Simulation summary

- In3Ga4AsSb6 (Cm), neutral Sb vacancy (site 4 of 6), 42-atom cell: PBEsol mean outward shift of the defect site's first shell of neighbours -0.483 Å, largest shift of a host atom 0.937 Å
- ordered Mg0.5Zn0.5O (Pmma): r2SCAN lattice constant a 8.469 Å, lattice constant b 3.001 Å, lattice constant c 5.984 Å
- SrAu2In (R-3m), substitutional Pb on the In site, 1 out of 8: PBEsol density of states within about 0.4 eV of the Fermi level 0.454 states/eV per atom
- MgV2Rh3 (P4/mmm): r2SCAN+rVV10 volume 13.8 Å³/atom
- ScAg3As2O8 (C2/m): r2SCAN formation energy -1.50 eV/atom
- OsGa2 (Fddd), (001)-oriented surface, 6.5 Å thick layer: HSE06 (remark: doubtful: it includes the strain energy of another functional's geometry) surface energy 2.12 J/m2
- Pb2SnSTe2 (P-3m1), (11-20)-oriented surface, 6.6 Å thick layer: vdW-DF2 work function 4.27 eV
- HfPd9Sn2 (P4/mmm), Sb substituting for Sn, 1 in 4: MACE-MPA-0 (machine-learned potential) substitution energy 0.54 eV